ordered Hf₀.₅Ti₀.₅WO₄ (Immm), (001) surface plane, 3.4 Å film by PBEsol+DMFT -> max. long-lived d moment (PM state) 1.690 Bohr magnetons, instantaneous d-shell moment (maximum over sites) 1.993 Bohr magnetons
InAuNiSn (C2/m), (010) surface, 8.3 Å film by r²SCAN -> electron work function 4.39 eV
NbPt₉Ga₂ (P4/mmm), germanium substitutional on gallium, 1 in 4 by PET-OMAD-S (machine-learned potential) -> substitution energy 0.76 eV
Sr₂Pd₂Ag (P4/mbm), (100) surface plane, 11.1 Å film by r2SCAN+SOC -> DOS near EF (about ±0.2 eV) 0.382 states/eV per atom
Zr4TaNb3N8 (Amm2), neutral Nb vacancy (site 1 of 3), 32-atom cell by HSE -> DOS near EF (about ±0.4 eV) 0.306 states/eV per atom
U₃PdPt₂In₃ (P6̄) by HSE (remark: doubtful: it includes the strain energy of another functional's geometry) -> enthalpy of mixing ΔH_mix from the P6̄2m end members UPdIn and UPtIn 7.429 meV/atom
Hf2ZrCo4Si4 (Immm), neutral Si-on-Co antisite, 33-atom cell by SOGGA -> DOS near EF (about ±0.4 eV) 0.564 states/eV per atom
Ba2YAuO6 (Fm-3m), Se substituting for O, 1 in 24 by r2SCAN+D3(BJ) (remark: doubtful: the cell isn't fully relaxed) -> calculated largest gap near EF 1.188 eV, calculated energy gap between occupied and unoccupied states 1.188 eV